First-principles data

Within HISS, Lu9ZnGa2 (Cmmm) (on the lattice of Y9ZnGa2) is found to have a density of states N(E) averaged over approximately E_F ± 0.4 eV of 0.790 states/eV per atom.
Within r2SCAN, La6ZrNbBi10 (P-31m) is found to have a density of states N(E) averaged over approximately E_F ± 0.4 eV of 0.442 states/eV per atom.
Y2Zn17 (R-3m) (+2.4% biaxial strain in the (0001) plane, other dimensions held) was studied in LDA, where its density of states N(E) averaged over approximately E_F ± 0.4 eV equals 0.227 states/eV per atom, its ΔE vs. the undeformed cell equals 14.65 meV/atom and its average in-plane normal stress (+ tensile, − compressive) equals 6.663 GPa.
Within TM, intermetallic Nb₁₀Sn₇ (No. 162) is found to have a density of states N(E) averaged over approximately E_F ± 0.4 eV of 0.642 states/eV per atom.
niobium disulfide (No. 194) (-1% uniaxial strain parallel to [112̄0]) was studied in GFN1-xTB (tight binding) (remark: doubtful: it relaxed to a cell whose proportions differ from the given one's by over 8%), where its density of states N(E) averaged over approximately E_F ± 0.4 eV equals 0.912 states/eV per atom, its ΔE vs. the undeformed cell equals 0.325 meV/atom and its tension-positive uniaxial stress equals -0.974 GPa.
Within HSE06, intermetallic Ag₉Zn₂ (No. 12) is found to have a density of states N(E) averaged over approximately E_F ± 0.4 eV of 0.232 states/eV per atom.
the lanthanum iron mercury oxide La₂FeHgO₆ (No. 146) (R3 site ordering, fraction of unlike pairs = 43%) was studied in PBEsol (remark: doubtful), where its density of states N(E) averaged over approximately E_F ± 0.4 eV equals 0.382 states/eV per atom, its spin polarisation of the electronic states near the Fermi level equals -89.24 %, its maximum atom-resolved spin moment equals 1.793 μB and its energy relative to the R3̄ ordering with 57% unlike pairs equals 43.56 meV/atom.
Within GAM, intermetallic FeCu₂ (No. 69) (ε_biax = +0.75% in the (001) plane) (remark: not the ground state) is found to have a density of states N(E) averaged over approximately E_F ± 0.4 eV of 1.204 states/eV per atom and a maximum atom-resolved spin moment of 2.752 μB.
Within HSE06+D3(BJ), the titanium niobium sulfide TiNb₃S₈ (No. 164) is found to have a density of states N(E) averaged over approximately E_F ± 0.4 eV of 0.338 states/eV per atom.
Within r2SCAN, Sc3RhCo2 (I4/mmm) (I4/mmm order with 56% unlike pairs) (remark: doubtful: the cells may be in different spin or electronic states, so their differences needn't come from the stated change) is found to have a density of states N(E) averaged over approximately E_F ± 0.4 eV of 0.396 states/eV per atom.
Within r2SCAN+SOC, intermetallic Cu₃AgAl₃ (No. 146) is found to have a density of states N(E) averaged over approximately E_F ± 0.4 eV of 0.268 states/eV per atom.
Hf₃Ti₂Se₇Te₃ (No. 156) (with the lattice vectors of Hf₃Zr₂Se₇Te₃) was studied in r2SCAN+D3(BJ), where its density of states N(E) averaged over approximately E_F ± 0.4 eV equals 0.321 states/eV per atom.
Within PBEsol, Y₇Ni₂TeSe (No. 44) (+1% uniaxial deformation along [001], cell otherwise fixed) (remark: doubtful: the average over energy may be far from the value at the Fermi level itself, and can even change the other way) is found to have a density of states N(E) averaged over approximately E_F ± 0.4 eV of 0.919 states/eV per atom.
Within PBEsol, BiO2 (P42/mnm) (started as Imma) is found to have a density of states N(E) averaged over approximately E_F ± 0.4 eV of 0.359 states/eV per atom and an energy difference ΔE vs. the rutile-type polymorph of -1.35 meV/atom.
TaMo4Se10 (P1) (at 3 GPa) was studied in rev-vdW-DF2, where its density of states N(E) averaged over approximately E_F ± 0.4 eV equals 0.337 states/eV per atom.
the tungsten germanide W₅Ge₃ (No. 140) was studied in BEEF-vdW, where its density of states N(E) averaged over approximately E_F ± 0.4 eV equals 0.627 states/eV per atom.
Within PBEsol, intermetallic Ca₈Mg₅Zn (No. 65) (under an applied pressure of 1 GPa) is found to have a density of states N(E) averaged over approximately E_F ± 0.4 eV of 0.795 states/eV per atom.
zircon-type LuCrO₄ (ISPIN = 1) was studied in r2SCAN, where its density of states N(E) averaged over approximately E_F ± 0.4 eV equals 0.780 states/eV per atom and its energy relative to the FM-initialized state equals 378.6 meV per Cr atom.
Within PBEsol, intermetallic Ag₃Au₃In₂ (No. 5) (ε_biax = +1% in the (001) plane) (remark: doubtful) is found to have a density of states N(E) averaged over approximately E_F ± 0.4 eV of 0.318 states/eV per atom and a ΔE vs. the undeformed cell of 1.195 meV/atom.
the calcium lanthanum sulfide CaLa₅S₈ (No. 82) was studied in HSE06, where its density of states N(E) averaged over approximately E_F ± 0.4 eV equals 0.385 states/eV per atom, its Hill shear modulus equals 34.31 GPa, its Young's modulus (Voigt–Reuss–Hill average) equals 88.79 GPa, its elastic modulus C11 equals 129.2 GPa, its elastic modulus C12 equals 28.63 GPa and its elastic modulus C13 equals 50.94 GPa.
FeS₂I (No. 12) was studied in SOGGA, where its density of states N(E) averaged over approximately E_F ± 0.4 eV equals 0.832 states/eV per atom and its maximum atom-resolved spin moment equals 0.427 μB.
intermetallic Ag₄In₃Sn₃ (No. 13) was studied in r2SCAN, where its density of states N(E) averaged over approximately E_F ± 0.4 eV equals 0.370 states/eV per atom.
W₂Pb₂S₅Se₃ (No. 156) (under an applied pressure of 0.5 GPa) was studied in r2SCAN+rVV10, where its density of states N(E) averaged over approximately E_F ± 0.4 eV equals 0.402 states/eV per atom.
Mo2WSi3C6 (P3m1) was studied in LAK, where its density of states N(E) averaged over approximately E_F ± 0.4 eV equals 0.391 states/eV per atom.